Computed values

crystal & symmetry & case & functional & remark & formation enthalpy [eV/atom] & observed \\
\hline
MgTi2Sn & #123 & - & r2SCAN+SOC & - & -0.20 & - \\
InSbS3 & #12 & ultrathin sheet, layer count 1 & r2SCAN+D3(BJ)-ATM & - & -0.49 & - \\
Ti2WCo3Al3 & Amm2 & - & optB88-vdW & doubtful: it includes the strain energy of another functional's geometry & -0.27 & - \\
PdAu3In & #63 & - & MACE-MPA-0 (machine-learned potential) & - & -0.22 & - \\
Sr2Y2Au2SeS5 & #6 & - & SOGGA11 & - & -1.47 & - \\
Mg12S10TeSe & #5 & - & DFT (LDA) & doubtful: it includes the strain energy of another functional's geometry & -1.35 & - \\
Ru3Co5Ni2 & Cm & - & MACE-MPA-0 (machine-learned potential) & - & 0.12 & - \\
tetragonal AGS & - & - & DFT (LDA) & doubtful: it includes the strain energy of another functional's geometry & -0.56 & formation enthalpy -302.8 kJ/mol (298 K, EMF) \\